Crystal	Space group	Case	Method	Remark	Result
Zr2Ru3PdSi3	Amm2	(010) surface, 10.9 Å film	HSE06	-	work function 3.73 eV
IrNi₄	-	(100) thin film, approximately 8 Å thick, {310} in cubic notation, with platinum replacing the outermost nickel	PBEsol	-	work function 5.32 eV
ZrSnS4	P21	(100) surface, 18.7 Å film	HSE06	-	calculated band gap Eg 1.42 eV
RbCrVCl₆	P312	-	r2SCAN	-	calculated band gap Eg 0.69 eV
WMo₃C₄ (100)	Pmn2₁	4.3 Å thick film	HSE06	-	work function 4.34 eV
KRuPb2O6	P21/c	-	HSE06	doubtful: it includes the strain energy of another functional's geometry	formation energy from the elements -0.97 eV/atom
thortveitite-type Sc₂Ge₂O₇	-	In incorporated on the Ge sublattice (In(Ge)), 1/6 substitution	r2SCAN	-	ΔE_sub 3.63 eV
Al₆BP₇	R3m	neutral Al vacancy (V(Al)) (site 6 of 6), calculated in a cell of 56 atoms	PBEsol	doubtful: the moment doesn't fit the electron count, so bands are partly filled on this k-mesh	calculated widest gap in the density of states around EF 0.265 eV; calculated electronic gap between occupied and empty levels 0.000 eV
Nb₅Mn₄Ru (110)	P4/mmm	6.5 Å thick film	HISS	-	net magnetization 0.62 μ_B/atom
Zr₂Ti₃Ge₄ (100)	P2₁/c	13.0 Å thick film	HSE06	-	calculated band gap Eg 0.00 eV
TiAlCu₃	R3m	-	r2SCAN	doubtful: it includes the strain energy of another functional's geometry	formation energy from the elements -0.16 eV/atom
SnTeS₄	-	Bi incorporated on the Sn sublattice (Bi(Sn)) in a sheet, 1/12 substitution	PBEsol	doubtful	ΔE_sub 0.96 eV